Computed values

crystal; space group; system; theory; result
TaNbB; Cmcm; (150) surface; r2SCAN+rVV10; surface energy 3.37 J/m2
Fe7Co4Ga; P-1; -; r2SCAN+DMFT at 600 K with a fixed double counting, paramagnetic, from the conductivity under 0.5 eV; DMFT plasma energy from the partial conductivity sum rule with a cutoff of 0.5 eV 4.88 eV
RuIr3 intermetallic; I4/mmm; -; r2SCAN; "signed spin polarisation of the current (majority +, minority −) 0.00 %; smallest unscreened plasma frequency for any polarisation direction 9.71 eV; maximum directional plasma frequency ωp,max 9.91 eV; ρλ figure of merit 4.2 10⁻¹⁶ Ω m²; resistivity times electron mean free path along the axis where the product is smallest 4.1 10⁻¹⁶ Ω m²; resistivity × electron MFP, worst axis 4.4 10⁻¹⁶ Ω m²"
Ca2Cu3Ga6 intermetallic; R-3c; -; r2SCAN; "Ep,mid/Ep,max of the three principal plasma energies 0.75; solar absorptance αs (flat surface) 37 %; light transmittance τv of a layer of thickness 10 nm under daylight illumination 13 %; negative of the ratio of the real to the imaginary part of the permittivity at 633 nm 0.09; reflectance (633 nm) 64 %; difference in reflectivity between polarization directions at a wavelength of 633 nm 3 points"
La2Pd2Al; Immm; -; r2SCAN; bulk modulus K 82 GPa
rhodium zirconium silicide (Rh2ZrSi); Cmcm; (112) surface; r2SCAN; work function φ 4.51 eV
Ag2Al2Te3Se; C2; bands: r2scan, direction: fastest, kelvin: 300, field: 100, length: 50; Monte Carlo on r2SCAN's valleys; "peak electron drift velocity 1.60 10⁷ cm/s; field required for 90% of maximum electron velocity 17 kV/cm; field E_peak of maximum electron drift velocity 23 kV/cm; drop in electron drift velocity from its peak to its value at twice the peak field 28 %; electron drift velocity vd at E = 100 kV/cm 0.74 10⁷ cm/s; mean electron energy ⟨E⟩ (F = 100 kV/cm) 0.613 eV"
Ca3Zn intermetallic; Cmcm; wavelength: 555, thickness: 10; PBEsol; "color coordinate b* 5; chroma 5; solar absorptance αs (flat surface) 27 %; light transmittance τv of a layer of thickness 10 nm under daylight illumination 56.2 %; width of the spectral range with hyperbolic behavior 0.00 eV; difference in reflectivity between polarization directions at a wavelength of 555 nm 10 points"
zinc-blende CdTe; -; -; r2SCAN+rVV10; "lowest zone-center optical phonon frequency 140 cm^-1; maximum zone-center phonon frequency with LO-TO splitting 166 cm^-1"
Cu2CdSiSeS3; Pmn21; -; r2SCAN; calculated band gap 1.24 eV
La2PtZn; Fm-3m; -; r2SCAN; formation energy -0.72 eV per atom
strontium zirconium nitride (Sr4ZrN4); P-1; (011) surface; r2SCAN; ionisation energy 1.92 eV
Ti3GeO8; P2/m; -; r2SCAN; "D_calc 4.70 g/cm³; decomposition energy ΔEd (compound minus competing phases) 15 meV atom⁻¹; crystal binding energy relative to isolated atoms 6.32 eV per atom"
Ca3Si2O7(010) slab; P21/c; -; r2SCAN; surface energy 0.93 J/m2
Sc6As5Te; P63/mmc; -; r2SCAN; "shear modulus G 58 GPa; modulus of elasticity 143 GPa"
CrSb2S4Br; C2/m; -; r2SCAN; formation energy -0.59 eV per atom